Simulation summary

PBEsol predicts that tetragonal CuGa<sub>3</sub>Sb<sub>2</sub>Se<sub>2</sub> (P-4m2, no. 115) has a K<sub>0</sub> of 59 GPa.
r²SCAN+rVV10 predicts that tetragonal manganese palladium germanide Mn<sub>2</sub>PdGe (P4/mmm, no. 123) has a magnetization M of 2.01 Bohr magnetons per atom.
LDA predicts that trigonal GaAsSiSe (P3m1, no. 156) (remark: doubtful: the gap is so narrow that the bands may be inverted) has an electron band mass of 0.36 m_0.
HISS+SOC gives rhombohedral BaSbO<sub>3</sub> (R-3, no. 148) (-1.5% biaxial strain parallel to (11-20)) a mean atomic volume of 14.7 Å³/atom.
r2SCAN gives In2LuAlS6 (R3) (remark: without LO-TO splitting) a highest Γ-point phonon frequency of 349 cm^-1.
PET-OMAD-S (machine-learned potential) predicts that tetragonal Cs<sub>2</sub>Sr<sub>2</sub>SbAs (P4mm, no. 99) (remark: without LO-TO splitting) has a highest Γ-point phonon frequency of 145 cm^-1.
SevenNet-l3i5 (machine-learned potential) gives rhombohedral Al<sub>3</sub>GaS<sub>3</sub>Se<sub>3</sub> (R3, no. 146) a G<sub>VRH</sub> of 31.47 GPa, a Young's modulus E in the Hill approximation of 84.00 GPa, an elastic constant C<sub>11</sub> of 134.2 GPa, an elastic constant C<sub>12</sub> of 68.60 GPa, an elastic constant C<sub>13</sub> of 52.74 GPa and an elastic constant C<sub>33</sub> of 146.2 GPa.
LDA predicts that tetragonal AuCu<sub>2</sub>SiS<sub>4</sub> (I-42m, no. 121) has a N(E) within ~0.2 eV of E<sub>F</sub> of 0.633 states/eV per atom.